First-principles data

According to r²SCAN+rVV10, monoclinic C2H7BaO8P (space group P21/c, No. 14) has an elastic constant (C11) of 31.5 GPa, an elastic constant (C12) of 27.3 GPa, an elastic constant (C13) of 23.9 GPa, an elastic constant (C22) of 57.5 GPa, an elastic constant (C23) of 35.0 GPa and an elastic constant (C33) of 85.3 GPa.
At the DFT-r2SCAN level, tetragonal Y2La2Ge2N (space group I4/mmm, No. 139) shows an elastic constant (C11) of 172 GPa, an elastic constant (C12) of 41.1 GPa, an elastic constant (C13) of 39.4 GPa, an elastic constant (C33) of 136 GPa, an elastic constant (C44) of 33.0 GPa and an elastic constant (C66) of 68.5 GPa.
At the DFT-r2SCAN level, orthorhombic Ho2CaS4 (space group Pnma, No. 62) shows an elastic constant (C11) of 111 GPa, an elastic constant (C12) of 40.3 GPa, an elastic constant (C13) of 51.7 GPa, an elastic constant (C22) of 147 GPa, an elastic constant (C23) of 33.2 GPa and an elastic constant (C33) of 112 GPa.
According to DFT-r2SCAN, monoclinic GeIrSe (space group P21, No. 4) has an elastic constant (C46) of -22.4 GPa.
At the DFT-r2SCAN level, monoclinic Al5Fe6V (space group P2/m, No. 10) shows an elastic constant (C44) of 127 GPa, an elastic constant (C55) of 76.9 GPa, an elastic constant (C66) of 128 GPa, an elastic constant (C15) of -8.7 GPa, an elastic constant (C25) of 3.8 GPa and an elastic constant (C35) of -1.5 GPa.
At the DFT-r2SCAN level, orthorhombic SnAuAg4 (space group Amm2, No. 38) shows an elastic constant (C11) of 158 GPa, an elastic constant (C12) of 74.9 GPa, an elastic constant (C13) of 73.2 GPa, an elastic constant (C22) of 114 GPa, an elastic constant (C23) of 89.0 GPa and an elastic constant (C33) of 115 GPa.
At the DFT-r2SCAN level, orthorhombic Al5Ru6Ta (space group Cmmm, No. 65) shows an elastic constant (C44) of 133 GPa, an elastic constant (C55) of 126 GPa and an elastic constant (C66) of 110 GPa.
According to DFT-r2SCAN, Ca2Mg4Zn (space group R-3m) (remark: elastically unstable) has an elastic constant (C11) of 71.8 GPa, an elastic constant (C12) of 18.8 GPa, an elastic constant (C13) of 10.6 GPa, an elastic constant (C33) of 74.9 GPa, an elastic constant (C44) of -0.1 GPa and an elastic constant (C14) of 7.5 GPa.
At the DFT-r2SCAN level, monoclinic Fe12Er2P7 (space group Pm, No. 6) shows an elastic constant (C46) of -3.0 GPa.
At the r²SCAN+rVV10 level, orthorhombic MnMg3Se4 (space group Pmn21, No. 31) shows an elastic constant (C44) of 14.4 GPa, an elastic constant (C55) of 14.5 GPa and an elastic constant (C66) of 15.4 GPa.
At the DFT-r2SCAN level, hexagonal Mn12V2P7 (space group P-6, No. 174) shows an elastic constant (C11) of 251 GPa, an elastic constant (C12) of 64.7 GPa, an elastic constant (C13) of 85.5 GPa, an elastic constant (C33) of 212 GPa and an elastic constant (C44) of 97.2 GPa.
According to r²SCAN+rVV10, monoclinic ThPbCs2S4 (space group P2/m, No. 10) has an elastic constant (C11) of 71.4 GPa, an elastic constant (C12) of 23.5 GPa, an elastic constant (C13) of 26.4 GPa, an elastic constant (C22) of 75.8 GPa, an elastic constant (C23) of 26.2 GPa and an elastic constant (C33) of 70.2 GPa.
According to DFT-r2SCAN, tetragonal RhCo2Y5 (space group I4/mcm, No. 140) has an elastic constant (C11) of 102 GPa, an elastic constant (C12) of 55.1 GPa, an elastic constant (C13) of 57.6 GPa, an elastic constant (C33) of 86.0 GPa, an elastic constant (C44) of 7.8 GPa and an elastic constant (C66) of 15.5 GPa.
At the DFT-r2SCAN level, La4Pd3Si (space group Pmm2) shows an elastic constant (C44) of 23.0 GPa, an elastic constant (C55) of 12.9 GPa and an elastic constant (C66) of 26.1 GPa.
According to DFT-r2SCAN, monoclinic Zn4CuRu (space group C2/m, No. 12) has an elastic constant (C11) of 200 GPa, an elastic constant (C12) of 90.8 GPa, an elastic constant (C13) of 123 GPa, an elastic constant (C22) of 249 GPa, an elastic constant (C23) of 122 GPa and an elastic constant (C33) of 196 GPa.
At the DFT-r2SCAN level, NbPtGe (space group Pnma) shows an elastic constant (C11) of 271 GPa, an elastic constant (C12) of 187 GPa, an elastic constant (C13) of 125 GPa, an elastic constant (C22) of 269 GPa, an elastic constant (C23) of 186 GPa and an elastic constant (C33) of 310 GPa.
According to DFT-r2SCAN, orthorhombic Zn3Y (space group Pmmn, No. 59) has an elastic constant (C11) of 162 GPa, an elastic constant (C12) of 40.6 GPa, an elastic constant (C13) of 57.2 GPa, an elastic constant (C22) of 112 GPa, an elastic constant (C23) of 72.6 GPa and an elastic constant (C33) of 110 GPa.
At the r²SCAN+U level, orthorhombic VTiO4 (space group Pmn21, No. 31) shows an elastic constant (C44) of 70.7 GPa, an elastic constant (C55) of 36.3 GPa and an elastic constant (C66) of 62.5 GPa.
According to r²SCAN+rVV10, rhombohedral GaScTe2 (space group R-3m, No. 166) has an elastic constant (C11) of 76.2 GPa, an elastic constant (C12) of 17.1 GPa, an elastic constant (C13) of 23.4 GPa, an elastic constant (C33) of 65.2 GPa, an elastic constant (C44) of 43.0 GPa and an elastic constant (C14) of 15.8 GPa.
At the DFT-r2SCAN level, cubic SnRhFeTi (space group F-43m, No. 216) shows an elastic constant (C11) of 235 GPa, an elastic constant (C12) of 137 GPa and an elastic constant (C44) of 92.7 GPa.
At the DFT-r2SCAN level, trigonal In2SrBaGe2 (space group P-3m1, No. 164) shows an elastic constant (C11) of 95.8 GPa, an elastic constant (C12) of 23.5 GPa, an elastic constant (C13) of 20.9 GPa, an elastic constant (C33) of 58.0 GPa, an elastic constant (C44) of 30.1 GPa and an elastic constant (C14) of -9.5 GPa.
At the DFT-r2SCAN level, tetragonal Zn2PtMn (space group I4/mmm, No. 139) shows an elastic constant (C11) of 200 GPa, an elastic constant (C12) of 128 GPa, an elastic constant (C13) of 118 GPa, an elastic constant (C33) of 182 GPa, an elastic constant (C44) of 84.1 GPa and an elastic constant (C66) of 92.6 GPa.
According to DFT-r2SCAN, orthorhombic GaMgLa2 (space group Cmcm, No. 63) has an elastic constant (C44) of 30.0 GPa, an elastic constant (C55) of 11.0 GPa and an elastic constant (C66) of 30.9 GPa.
At the DFT-r2SCAN level, orthorhombic strontium stannate (space group Imma, No. 74) shows an elastic constant (C44) of 82.1 GPa, an elastic constant (C55) of 49.9 GPa and an elastic constant (C66) of 54.6 GPa.